{"formula": "NaIn2AcBr6 (sodium indium actinium bromide)", "sg": "R3", "xc": "HSE06", "calculated bandgap energy [eV]": 4.2}
{"formula": "Ca2AsI", "sg": "R-3m", "xc": "r2SCAN+rVV10", "energy separation ΔE to the next valence band [eV]": 0.00}